Calculated properties

formula	case	functional	remark	calculated mean energy of the third-lowest impurity band in the gap (above the valence band edge) [eV]	calculated bottom of the third-lowest impurity band in the gap (above the valence band edge) [eV]	calculated top of the third-lowest impurity band in the gap (above the valence band edge) [eV]	filling of the third-lowest impurity band in the gap [%]	share on Mg of the third-lowest impurity band in the gap [%]	share on Mg's neighbors of the third-lowest impurity band in the gap [%]
Mg-doped 4H-SiC (P6₃mc, 1.3×10²¹ cm⁻³, 2.78% of C sites substituted)	periodic array of neutral dopants, site beside 4 Si (quasi-cubic), at the undoped r2SCAN lattice, site symmetry 1, no spin-orbit coupling	TASK on r²SCAN geometries	not checked against measurements; another form is close in energy, and other methods may prefer it	3.15	2.88	3.44	0.0	5.0	40